Calculated properties

α-cristobalite SiO2(101) with 4.9 single silanols per nm², Zr atom (in C6H20HfN3O3Zr; bonded to 2 O and 3 N) of the adsorbed product of the step Hf-O-H* + Zr(NMe2)4 → Hf-O-Zr(NMe2)3* + HNMe2 (earlier: HfCl4 binds at O-H and loses Cl as HCl, then H2O replaces the grafted group's Cl with OH, releasing HCl (three times)), coverage 0.61 per nm² by r2SCAN ΔSCF on r2SCAN+rVV10 geometries (remark: not checked against measurements; the product may have lower forms; less sure for a transition metal in a compound) -> core-level Zr 3d5/2 binding-energy shift (relative to Zr bonded to 4 N in gaseous Zr(NMe2)4) 0.70 eV, initial-state part of the Zr 3d5/2 shift (relative to Zr bonded to 4 N in gaseous Zr(NMe2)4) 1.14 eV, final-state (screening) part of the Zr 3d5/2 shift (relative to Zr bonded to 4 N in gaseous Zr(NMe2)4) -0.44 eV
α-Al2O3 (0001) (hydroxylated, bridging OH: 15.3 nm⁻²), Zr atom (bonded to 4 F, and to 3 O of the surface) of intact adsorbed ZrF4, adsorbed at an areal density of 0.73/nm² by r2SCAN ΔSCF on r2SCAN+rVV10 geometries (remark: not checked against measurements; less sure for a transition metal in a compound) -> ΔBE(Zr 3d5/2) vs. gas-phase ZrF4 (reference Zr bonded to 4 F) -4.16 eV, initial-state component of the Zr 3d5/2 binding energy shift with respect to Zr coordinated by 4 F atoms in gaseous ZrF4 -2.58 eV, final-state term of ΔBE(Zr 3d5/2) vs. gas-phase ZrF4 (reference Zr bonded to 4 F) -1.58 eV
(-111)-oriented monoclinic ZrO2 after surface hydroxylation (4.5 × 10¹⁴ OH/cm² in bridging sites), surface Zr atom (bonded to 6 O, and to N of the adsorbate; 1.7 Å below the adsorbate-free surface's top heavy atom) beside the adsorbed product of the step OH* + aniline → NHPh* + H2O, adsorbed at an areal density of 0.75/nm² by PBEsol ΔSCF on r2SCAN+rVV10 geometries (remark: its lab check passed, but had no case like this; the product may have lower forms; less sure for a transition metal in a compound) -> Zr 3d5/2 binding energy shift relative to the substrate peak -0.32 eV
(2×1)-reconstructed Si(100) surface with each dimer atom capped by one F, Zr atom (in Cl3Zr; bonded to 3 Cl, and to 3 F of the surface) of reacted ZrCl4 (split into Cl3FZr (with F from the slab, on F) and Cl (on Si)), adsorbed at an areal density of 0.85/nm² by r2SCAN ΔSCF on r2SCAN+rVV10 geometries (remark: not checked against measurements; other products may be lower; less sure, as electrons probably drifted into a level that the hole pulls down; less sure for a transition metal in a compound) -> ΔBE(Zr 3d5/2) vs. gas-phase ZrCl4 (reference Zr bonded to 4 Cl) -0.89 eV, final-state term of ΔBE(Zr 3d5/2) vs. gas-phase ZrCl4 (reference Zr bonded to 4 Cl) -1.05 eV
amorphous HfO2 with 6.7 OH per nm², Zr atom (bonded to 4 Cl, and to 2 O of the surface) of intact adsorbed ZrCl4, coverage 0.84 per nm² by r2SCAN ΔSCF on r2SCAN+rVV10 geometries (remark: not checked against measurements; one small patch, and a learned potential made the glass; a bond of the surface opens; less sure for a transition metal in a compound) -> ΔBE(Zr 3d5/2) vs. gas-phase ZrCl4 (reference Zr bonded to 4 Cl) -2.59 eV, initial-state component of the Zr 3d5/2 binding energy shift with respect to Zr coordinated by 4 Cl atoms in gaseous ZrCl4 -1.46 eV, final-state term of ΔBE(Zr 3d5/2) vs. gas-phase ZrCl4 (reference Zr bonded to 4 Cl) -1.13 eV
gaseous tetrakis(dimethylamido)zirconium (Zr(NMe2)4), Zr atom (bonded to 4 N), molecule in isolation by r2SCAN ΔSCF on r2SCAN+rVV10 geometries (remark: its lab check passed, but lacked some of these elements; less sure for a transition metal in a compound) -> ΔBE(Zr 3d5/2) vs. gas-phase ZrCl4 (reference Zr bonded to 4 Cl) -4.13 eV, initial-state component of the Zr 3d5/2 binding energy shift with respect to Zr coordinated by 4 Cl atoms in gaseous ZrCl4 -3.69 eV, final-state term of ΔBE(Zr 3d5/2) vs. gas-phase ZrCl4 (reference Zr bonded to 4 Cl) -0.44 eV
clean (110) surface of RuAl, Zr atom (bonded to 4 N, and to Al of the surface) of intact adsorbed Zr(NMe2)4, adsorbed at an areal density of 1.00/nm² by PBEsol ΔSCF on r2SCAN+rVV10 geometries (remark: not checked against measurements; less sure for a transition metal in a compound) -> core-level Zr 3d5/2 binding-energy shift (relative to Zr bonded to 4 N in gaseous Zr(NMe2)4, after adding the adsorbate-free surface's work function) -0.33 eV
O-covered Mo(110) (0.50 ML, threefold sites, 2×1), Zr atom (bonded to 3 N and 5 C, and to 2 O of the surface) of intact adsorbed ZrCp(NMe2)3, adsorbed at an areal density of 0.89/nm² by PBEsol ΔSCF on r2SCAN+rVV10 geometries (remark: not checked against measurements; at best metastable, as a reacted form is lower; less sure for a transition metal in a compound) -> core-level Zr 3d5/2 binding-energy shift (relative to Zr bonded to 3 N and 5 C in gaseous ZrCp(NMe2)3, after adding the adsorbate-free surface's work function) 0.72 eV
AlN(0001) with 0.75 ML NH2 and 0.25 ML NH3 together capping every top Al atom, Zr atom (bonded to 4 Cl, and to 3 N of the surface) of intact adsorbed ZrCl4, adsorbed at an areal density of 1.00/nm² by PBEsol ΔSCF on r2SCAN+rVV10 geometries (remark: not checked against measurements; the slab has an unscreened polarization field; less sure for a transition metal in a compound) -> ΔBE(Zr 3d5/2) vs. gas-phase ZrCl4 (reference Zr bonded to 4 Cl) -3.88 eV
4H-SiC(0001) surface whose top silicon atoms each carry one chemisorbed OH, Zr atom (in C8H26N4Zr; bonded to 4 N, and to 3 O of the surface) of reacted Zr(NMe2)4 (turned into C8H26N4Zr (with H2 from the slab, on O)), adsorbed at an areal density of 1.02/nm² by r2SCAN ΔSCF on r2SCAN+rVV10 geometries (remark: not checked against measurements; an idealized termination; other products may be lower; less sure for a transition metal in a compound) -> core-level Zr 3d5/2 binding-energy shift (relative to Zr bonded to 4 N in gaseous Zr(NMe2)4) 0.92 eV, initial-state part of the Zr 3d5/2 shift (relative to Zr bonded to 4 N in gaseous Zr(NMe2)4) 1.91 eV, final-state (screening) part of the Zr 3d5/2 shift (relative to Zr bonded to 4 N in gaseous Zr(NMe2)4) -0.99 eV
(0001) face of beta-Si3N4 bearing 6.0 NH2 and 6.0 NH species per square nanometre, Zr atom (bonded to 4 Cl, and to N of the surface) of intact adsorbed ZrCl4, adsorbed at an areal density of 0.67/nm² by HSE06 ΔSCF on r2SCAN+rVV10 geometries (remark: not checked against measurements; less sure, as electrons probably drifted into a level that the hole pulls down; less sure for a transition metal in a compound) -> ΔBE(Zr 3d5/2) vs. gas-phase ZrCl4 (reference Zr bonded to 4 Cl) -2.61 eV
bare (010) surface of NiSi (space group Pnma, b < a and b < c), Zr atom (bonded to 4 Cl, and to 2 Si and 3 Ni of the surface) of intact adsorbed ZrCl4, adsorbed at an areal density of 0.89/nm² by PBEsol ΔSCF on r2SCAN+rVV10 geometries (remark: not checked against measurements; the thin slab distorts; the surface is metastable, as it has a lower form; a bond of the surface opens; less sure for a transition metal in a compound) -> ΔEB(Zr 3d5/2) relative to Zr bound to 4 Cl in ZrCl4(g), with the adsorbate-free work function φ added to the Fermi-referenced EB -3.69 eV